Simulation summary

[r2SCAN meta-GGA] CuPt-ordered InSb0.5As0.5: V/N = 31.8 Å3/atom
[HSE06 hybrid DFT] calcium ferrite-type CaAl2O4 [Pnma]: 300 K lattice thermal conductivity (LTC) along a from the Peierls–Boltzmann equation using HSE06 = 10.04 W/(m·K), κ_lat along the b axis at room temperature from the phonon Boltzmann equation in HSE06 = 21.46 W/(m·K), c-axis lattice thermal conductivity at room temperature from the Boltzmann transport equation with HSE06 = 9.24 W/(m·K), phonon MFP at 50% of cumulative κ_L at room temperature from the HSE06 Boltzmann transport equation = 20.4 nm, HSE06-BTE average κ_lat at room temperature with no isotope scattering = 13.73 W/(m·K), 4-phonon scattering normalised by total scattering for heat-transporting modes at room temperature (phonon Boltzmann equation, HSE06 hybrid DFT) = 3.0 %
[r2SCAN meta-GGA] BaZr2O5 [C2/m]: G = 54 GPa, Young's modulus E = 141 GPa
[r2SCAN meta-GGA] IrMgO4 [Cmmm]: formation energy from the elements = -1.47 eV atom⁻¹
[r²SCAN+rVV10] Hg3CdTe4 [P-43m]: spectral width of the hyperbolic region = 0.00 eV, chroma in the L*a*b* color space = 9, CIE L* = 68, redness (a*) = 1, color coordinate b* = 8.6, solar absorptance of a flat surface = 66 %
[at 0 K, r²SCAN+rVV10] AlCuTe2 [I-42d]: max. clamped EO coefficient r_ij = 2.50 pm/V, maximum n³r (clamped) = 62.8 pm/V, best-direction ratio of clamped n³r to the dielectric constant along the field = 6.25 pm/V
[BSE on r²SCAN] BiOS [Cmce]: sulfur K-edge XANES linear dichroic signal = 0.45 Mb, energy of the first S K-edge peak below the conduction band minimum (BSE) = 0.4 eV
[strained cells' levels (r²SCAN, without spin-orbit coupling)] ZnMg2BN3 [P63/mmc]: electron DP constant = 3.0 eV
[r2SCAN meta-GGA] Cu3SeBr2 [Imm2]: bulk modulus K = 52 GPa
[r²SCAN+rVV10] ordered Hg0.25Zn0.75Se [P-43m]: magnetic moment = 0.00 μ_B/atom
[HSE06 hybrid DFT] wurtz-stannite CdLi2GeO4: calculated minimum direct band gap = 4.34 eV, calculated E_gap with SO coupling = 4.18 eV
[r²SCANh] Cs2Mo3O10 [C2/c]: magnetic moment = 0.00 μ_B/atom